DFT results

Task: estimate the r2SCAN+D3(BJ)-ATM result for a neutral N vacancy (site 4 of 6) in ordered Ga0.5Al0.5B2N3 [Cm] (36-atom cell, from the pure elements).
Answer: formation energy 4.96 eV

Experimentally, the (110) surface of GaP (F-43m) has an electron affinity of 3.45 eV (single crystal, (110) face, cleaved surface, approximate preliminary value, photoemission).
Task: estimate the HSE06@PBE result for a (110)-oriented 3C-gallium phosphide surface (7.7 Å film).
Answer: electron affinity 3.94 eV

Q: What does PBEsol give for a neutral Zn-on-Na antisite (9-fold site) in ordered NaZnAs0.5Sb0.5 [P4mm] (24-atom cell)?
A: The density of states within about 0.4 eV of the Fermi level is 0.173 states/eV per atom.

Task: estimate the r²SCAN result for a C atom occupying an As lattice site (site 2 of 5) in ordered In0.2Ga0.8As [Cm] (1 in 15) (remark: doubtful: it includes the strain energy of another functional's geometry).
Answer: substitution energy 2.28 eV

Task: estimate the r2SCAN+rVV10 result for W3S4Se2 [Cm] (remark: doubtful: it includes the strain energy of another functional's geometry).
Answer: formation energy -0.84 eV/atom

Task: estimate the PBEsol result for Ga substituting for Al in In2AlN3 [P3m1] (1 in 4).
Answer: calculated widest gap near the Fermi level 0.220 eV and calculated gap between filled and empty levels 0.220 eV

Q: What does PBE give for the (100) surface of LiC [Immm] (10.9 Å film)?
A: The electron affinity is 2.77 eV.

Q: What does PBEsol give for a neutral Ag vacancy (8-fold site) in BaAg5 [P6/mmm] (36-atom cell)?
A: The density of states within about 0.4 eV of the Fermi level is 0.418 states/eV per atom.

Task: estimate the r²SCAN result for chalcopyrite BeSiAs2.
Answer: formation energy -0.30 eV/atom

Task: estimate the PBEsol result for the (010) surface of HgP4 [P21/c] (10.4 Å film).
Answer: ionization potential 4.95 eV

Task: estimate the r²SCAN result for the (100) surface of CaCo2P2 [I4/mmm] (5.7 Å film).
Answer: density of states within about 0.2 eV of the Fermi level 0.462 states/eV per atom and largest spin moment on one atom 0.001 μB

Task: estimate the PBEsol result for Al substituting for Si (site 2 of 4) in Ti3PtSi4 [Pm] (12.5% Al).
Answer: lattice constant a 5.025 Å, lattice constant b 3.745 Å, lattice constant c 6.225 Å, mean distance from the doped site to its 9 nearest neighbours 2.655 Å and change in volume per atom 1.080 %

Q: What does AM05 give for Al2AsBi [P3m1] (remark: doubtful: it includes the strain energy of another functional's geometry)?
A: The formation energy is -0.07 eV/atom.

Task: estimate the PBE result for MnVBi2 [P-3m1].
Answer: formation energy 0.29 eV/atom

Q: What does MACE-MPA-0 (machine-learned potential) give for L10 NiCu?
A: The volume is 11.5 Å³/atom.

Task: estimate the PET-MAD-S 1.6+D3(BJ) (machine-learned potential) result for a neutral native In interstitial in ordered In0.5Ga0.5S0.25Se0.75 [P3m1] (under -0.5% of biaxial strain in the (0001) plane, 32-atom cell, from the pure elements).
Answer: formation energy 1.26 eV

Q: What does PBE give for a neutral H interstitial in SnGe3 [P3m1] (32-atom cell)?
A: The largest shift of a host atom is 0.469 Å.

Task: estimate the PBE+D3(BJ) result for K2NiF4-type rubidium tetrachlorocadmate.
Answer: electron effective mass 0.49 m_e

Q: What does PBE give for GaNbO4 (gallium niobate) [Cmmm]?
A: The calculated smallest direct gap is 1.627 eV.

Task: estimate the HSE06@PBE result for a (10-10)-oriented In3AlGa2N6 surface [P31m] (10.1 Å film).
Answer: calculated smallest direct gap 1.717 eV

Q: What does PET-MAD-S 1.6 (machine-learned potential) give for LaRu3B2 [P6/mmm]?
A: The elastic constant C44 is 82.49 GPa, the Poisson's ratio (Hill average) is 0.300, the longitudinal speed of sound in a polycrystal is 5.639 km/s, the transverse speed of sound in a polycrystal is 3.014 km/s and the elastic Debye temperature is 419.4 K.

Task: estimate the PET-MAD-S 1.6 (machine-learned potential) result for Mg6SeSTe4 [C2/m].
Answer: bulk modulus 52 GPa

Q: What does PBEsol give for a neutral Zr vacancy in ZrTaC2 [R-3m] (28-atom cell)?
A: The mean outward shift of the defect site's first shell of neighbours is 0.054 Å and the largest shift of a host atom is 0.077 Å.

Q: What does r²SCAN give for the (10-11) surface of hexagonal La2O2S [P-3m1] (12.4 Å film)?
A: The mean distance to the nearest neighbour is 2.496 Å, the distance between the film's outermost nuclei is 10.78 Å and the shortest distance between two atoms is 2.307 Å.